{"compound": "Al", "space_group": "Fm-3m", "method": "PET-MAD-S 1.6 (machine-learned potential)", "incompressibility [GPa]": 83, "expt.": "bulk modulus = 75.5 GPa (99.996% purity)"}